| Crystal | Symmetry | Case | Functional | Result |
|---|---|---|---|---|
| L11 PdAg | R-3m | neutral Ag-on-Pd antisite, 32-atom cell | r²SCAN+D3(BJ)-ATM+SOC | density of states within about 0.4 eV of the Fermi energy 0.422 states/eV per atom |
| rhombohedral Mo3IrPtAl3 | R3 | neutral iridium on the platinum site, 32-atom cell | r²SCAN | avg. 1NN radial relaxation around the defect (+ outward, − inward) -0.013 Å; largest host-atom relaxation distance 0.108 Å |